Crystal; Symmetry; Case; Functional; Hole effective mass mh* harmonically averaged over directions [m_e]; ΔE vs. the undeformed cell [meV/atom]; Stress along the uniaxial loading direction (positive for tension) [GPa]
orthorhombic CaMgO10Ti4; Amm2, orthorhombic; uniaxially strained by +1% along [001]; GGA-PBEsol; 2.182; 0.418; 0.965